Simulation summary

compound; symmetry; system; method; remark; result
trigonal KLaSrF6; No. 143; -; r2SCAN; doubtful; computed bandgap energy 7.30 eV
rhombohedral Sb; R-3m; +1% biaxial strain in the (11-20) plane; HSE12; -; frequency of the lowest Γ-point optical mode (negative values denote imaginary frequencies) 135.2 1/cm
rhombohedral Zr2VFe3; No. 166; 12 GPa; r2SCAN; doubtful; net magnetization 0.59 μB/atom
rhombohedral LiCO3; No. 167; -; HSE06; -; computed bandgap energy 0.00 eV
orthorhombic TiMo2Ru; No. 71; -; PBEsol; -; ρ(300 K) 10.3 μΩ-cm
V4CN3; P2/m; on the lattice of Nb4CN3; BEEF-vdW; -; mean density of states in a window of roughly ±0.2 eV centred on E_F 0.785 states/eV per atom
tetragonal Sc3ZnAl2; No. 123; under biaxial strain of +1.5% in the (110) plane; PBEsol; -; "mean density of states in a window of roughly ±0.2 eV centred on E_F 0.574 states/eV per atom; total energy per atom referenced to zero strain 4.788 meV atom⁻¹; average in-plane normal stress (+ tensile, − compressive) 2.701 GPa"
cubic perovskite barium metasilicate; -; -; HSE06; -; mean atomic volume 10.8 Å³/atom
orthorhombic AlB3P2Sb2; No. 35; -; PET-MAD-S 1.6 (machine-learned potential); without LO-TO splitting; top zone-centre optical mode 644 1/cm
trigonal Ga2C; No. 164; -; LDA; -; mean atomic volume 12.4 Å³/atom
rhombohedral Hf2Ti3Ir; No. 166; -; MACE-MPA-0 (machine-learned potential); -; mean atomic volume 18.1 Å³/atom
orthorhombic ordered In0.4Ga0.4Al0.2As; No. 44; -; r2SCAN; doubtful; low-frequency dielectric constant 13.7